Simulation summary

Calculations on (V_O + Cl) near the interface of monolayer MoS2 with an overlying amorphous HfO2 film (a-HfO2 side of interface 1, d = 1.1 Å) with HISS (remark: one site in one model; the defect moves or rebonds away from this site; a lower structure may be missing; not checked against measurements) yield a binding energy of Cl relative to the free atom (positive = bound), Fermi energy at the valence band edge of monolayer MoS2 of 0.60 eV, an E_bind (free Cl atom reference, >0 = bound), E_F at midgap of single-layer MoS2 of 1.67 eV and an E_b (>0 bound, free Cl atom reference) with E_F at the CBM of ML MoS2 of 2.74 eV. With HISS, we obtain for (V_N + Cl) near the interface of Al0.25Ga0.75N(0001) with overlying Al2O3 (1.5 Å deep in Al0.25Ga0.75N, interface 1, Ga-face (0001) Al0.25Ga0.75N/Al2O3) (remark: one site in one model; the defect moves or rebonds away from this site; a lower state of another sort isn't counted; not checked against measurements) a chlorine binding energy referenced to the free atom (Fermi energy at the Al0.25Ga0.75N valence-band maximum, positive if favourable) of 0.28 eV. With HSE06+D3(BJ), we obtain for (V_O + Cl) near the interface of monolayer WS2 with an overlying amorphous HfO2 film (a-HfO2 side of interface 1, d = 1.1 Å) (remark: one site in one model; not checked against measurements) a binding energy with respect to atomic Cl (positive = exothermic binding), q = +1 → +1 of 5.19 eV. Calculations on a Si dangling bond (backed by three Si) with added Cl near the interface of HfSiO4 on Si(001) (0.6 Å into the Si from interface 2, the lower (001) face of Si against HfSiO4) with HISS (remark: one site in one model; the site was built around H, so may be tight; a lower structure may be missing; not checked against measurements) yield a binding energy with respect to atomic Cl (positive = exothermic binding), q = 0 → 0 of 3.85 eV, a dissociation energy to release a free Cl atom with the Fermi level at the VBM of Si (positive if bound) of 3.65 eV, an E_bind (isolated Cl atom reference, E_F = E_V + E_g/2 of Si, > 0 if bound) of 3.85 eV and an energy gained on binding a free chlorine atom when the Fermi level lies at the conduction band minimum of silicon of 3.65 eV. With HISS, we obtain for a nitrogen dangling bond with three Ga neighbours plus an added Cl atom, near the interface of Si3N4 grown on the polar faces of Al0.25Ga0.75N (1.0 Å deep in Al0.25Ga0.75N, interface 2, N-face (000-1) Al0.25Ga0.75N/Si3N4) (remark: one site in one model; the site was built around H, so may be tight; a lower structure may be missing; the passivant also bonds to other atoms; not checked against measurements) a binding energy with respect to atomic Cl (positive = exothermic binding), q = 0 → 0 of 0.26 eV, a chlorine binding energy referenced to the free atom (Fermi energy at the Al0.25Ga0.75N valence-band maximum, positive if favourable) of 3.10 eV and an energy released on binding a free Cl atom with the Fermi level in the middle of the Al0.25Ga0.75N band gap of -0.03 eV.